DFT results

## CdHg2Zn2Te5 (R3m, No. 160)
mBEEF results
remark: doubtful: the gap is so narrow that the bands may be inverted
hole mass (harmonic mean over directions): 0.072 m_e

## NaLiReI6 (P312, No. 149)
DFT (PBEsol) results
remark: not the ground state; doubtful
hole mass (harmonic mean over directions): 1.225 m_e

## ScAsS4 (I-4, No. 82)
DFT (PBEsol) results
remark: doubtful: it relaxed to a cell whose proportions differ from the given one's by over 8%
hole mass (harmonic mean over directions): 1.034 m_e

## Cs5HBr4 (I4/mmm, No. 139)
r²SCAN+D3(BJ)+SOC results
hole mass (harmonic mean over directions): 2.159 m_e

## SbAsTe3 (Pnma)
r²SCAN+D3(BJ)-ATM results
hole mass (harmonic mean over directions): 0.280 m_e

## Nb2Ir2GaBi (I-42d)
r2SCAN meta-GGA results
remark: doubtful
hole mass (harmonic mean over directions): 0.533 m_e

## Li2BaGeO4 (I-42m, No. 121)
BEEF-vdW results
remark: doubtful
hole mass (harmonic mean over directions): 1.296 m_e

## Zn2GeTe4 (I-42m, No. 121)
r²SCAN+SOC results
hole mass (harmonic mean over directions): 0.276 m_e

## NaCaClBr2 (Cmcm, No. 63)
WC results
hole mass (harmonic mean over directions): 1.359 m_e

## Pb4SSe2Te (P4/mmm)
r2SCAN meta-GGA results
hole mass (harmonic mean over directions): 0.142 m_e

## Pb5Se4Te (I4/mmm, No. 139)
r2SCAN meta-GGA results
hole mass (harmonic mean over directions): 0.160 m_e

## RbSbS2 (P-1, No. 2)
DFT (PBEsol) results
hole mass (harmonic mean over directions): 4.531 m_e